Simulation summary

Q: What does r²SCAN give for ZnSe (F-43m) at a substitutional As doping level of 6.9×10²⁰ cm⁻³ (Se-site dopant fraction x = 3.12%) (neutral dopants in a periodic supercell, undoped r2SCAN lattice parameters, without SOC) (remark: not checked against measurements)?
A: The VBM position above E_F is 0.107 eV and the energy difference between the conduction band edge and the Fermi level (E_c − E_F) is 1.844 eV.

Task: estimate the LDA result for polar orthorhombic (Pca21) Hf0.5Zr0.5O2 with Ba on 3.12% of the cation sites and compensating vacancies on 1.56% of the O sites (clamped to the polar phase's (001) plane at -2% biaxial strain, in its own lowest orientation, one quasi-random Zr16Hf15BaO63 cell) (remark: not checked against measurements).
Answer: energy relative to the polar orthorhombic Pca2_1 film -23.4 meV per formula unit

Q: What does PBEsol on rescaled r2SCAN geometries give for an additional H atom in a-W64B20N16 (single structural model, most stable position, neighboring tungsten atoms at 1.87, 1.95 and 1.95 Å, no zero-point correction) (remark: not checked against measurements; a learned potential made the glass)?
A: The energy of solution per solute atom at the most favorable site with respect to gas-phase H2 is -0.25 eV.

Q: What does r2SCAN+rVV10 give for the reaction O-InMe2* + O3 → O-InMe(OOOMe)* (oxidant's insertion; following O-H* + InMe3 → O-InMe2* + CH4; the grafted In is bonded to one O and one OH of the surface) on hydroxylated bixbyite In2O3(111), with 3.4 bridging OH per nm² (1.78 nm² cell) (remark: the saddle may be that of another motion; the surface has already gained unpaired spins)?
A: The ΔZPE‡ (transition state minus adsorbed state) is 0.00 eV.

Q: What does harmonic transition-state theory on r2SCAN+rVV10//rev-vdW-DF2 give for the reaction HfCpCl3* → HfCl3* + (Cp)* on Hf/N-terminated HfN(100) (remark: the same calculation in rev-vdW-DF2 missed its lab check on barriers; DFT didn't follow the whole path)?
A: The log10 k_f(200 °C) in s⁻¹ is 4.8, the log10 k_f(300 °C) in s⁻¹ is 6.3, the log10 k_f(400 °C) in s⁻¹ is 7.3, the 300 °C reverse rate constant per site at unit coverages, log10(k/s⁻¹) is 7.4 and the base-10 logarithm of the reactive sticking coefficient at 300 °C is 0.0.

Q: What does r2SCAN+rVV10//rev-vdW-DF2 give for the Cp loss from adsorbed molybdenocene dihydride, MoH2Cp2* → MoH2(Cp)* + (Cp)*, on H-precovered Mo(110) (11.4 H per nm²) (supercell area of 1.75 nm²) (remark: the same calculation in rev-vdW-DF2 missed its lab check on clean surfaces' barriers; an adsorbate's ring lies on the surface, and has nearly left its metal; an adsorbed state may be short-lived)?
A: The reaction barrier measured from the adsorbed reactant is 0.20 eV.

Q: What does HSE06 ΔSCF on r2SCAN+rVV10 geometries give for a surface Al atom (bonded to 3 O, and to C of the adsorbate; 0.3 Å above the adsorbate-free surface's top heavy atom) beside intact adsorbed BMe3 on bare α-Al2O3(0001) (coverage 0.73 per nm²) (remark: its lab check passed, but had no case like this; its calibration, in a metal, may not carry over)?
A: The BE(Al 2p3/2) relative to E_vac of the surface prior to adsorption (single-line experimental calibration) is 78.98 eV.

Task: estimate the ωB97M-V//ωB97X-D3(BJ) result for the reaction V(NCO)4(g) + e⁻ → V(NCO)3(g) + NCO⁻(g) (remark: not checked against measurements; far from the other functionals; a structure keeps a stray imaginary mode).
Answer: thermochemical reaction threshold ΔE(0 K) -0.43 eV

Task: estimate the HSE result for an Ag dopant on a Hf site (Ag_Hf) in HfZrO4 (#7) (overall spin moment 2 μB when the defect charge is +1, 1 μB when it is 0, metastable arrangement when it is 0) (remark: the same atoms are lower as another defect; the host itself traps this carrier about as well).
Answer: (+1/0) charge transition level above the VBM 0.60 eV and (+1/0) charge transition level below the CBM 5.02 eV

Q: What does r2SCAN ΔSCF on r2SCAN+rVV10 geometries give for a Si atom (bonded to C and 3 Cl, and to N of the surface) of intact adsorbed SiMeCl3 on bare TiN(100) (coverage 0.86 per nm²) (remark: not checked against measurements; at best metastable, as a reacted form is lower)?
A: The core-level Si 2p3/2 binding-energy shift (relative to Si bonded to C and 3 Cl in gaseous SiMeCl3, after adding the adsorbate-free surface's work function) is -4.01 eV, the initial-state part of the Si 2p3/2 shift (relative to Si bonded to C and 3 Cl in gaseous SiMeCl3, after adding the adsorbate-free surface's work function) is -1.06 eV and the final-state (screening) part of the Si 2p3/2 shift (relative to Si bonded to C and 3 Cl in gaseous SiMeCl3, after adding the adsorbate-free surface's work function) is -2.95 eV.

Q: What does binary-encounter-Bethe (BEB) theory on G0W0 levels//ωB97X-D3(BJ) give for gaseous PMe2(NHMe) (name: dimethyl(methylamino)phosphine) (remark: not checked against measurements)?
A: The E(σ_max) for electron-impact ionization is 69 eV.

Task: estimate the r2SCAN+rVV10 result for the ligand transfer F* + SiCl4 → Cl* + SiFCl3, which hands Cl to a top In atom (originally bonded to 6 F; already with 2 Cl in place of as many F) on InF3(01-12) (1.17 nm² cell) (remark: the saddle covers only a later part of the step).
Answer: Cl-In separation at the saddle point (bond formed in the reaction) 2.71 Å, Si-F separation at the saddle point (bond formed in the reaction) 1.63 Å, Si-Cl separation at the saddle point (bond broken in the reaction) 2.65 Å and minimum possible magnitude of the TS imaginary frequency 139 cm-1